First-principles data

crystal; symmetry; functional; volume per atom [Å^3/atom]
ZrS2; R-3m; rVV10; 23.3
BaSrTa2N2O4; Cm; MACE-MPA-0 (machine-learned potential); 13.9
Ga3PtBa; #107; r2SCAN; 21.8
Nb4Li3CsS12; #204; PBEsol; 19.4
Cu2Y3Mg4; #12; r2SCAN; 23.7
BiCaBS4; #12; rVV10; 23.3
HgCd4S4Se; #44; PET-MAD-S 1.6 (machine-learned potential); 26.2
Mn2Sc2CSi2; #139; PET-OMat-S (machine-learned potential); 14.0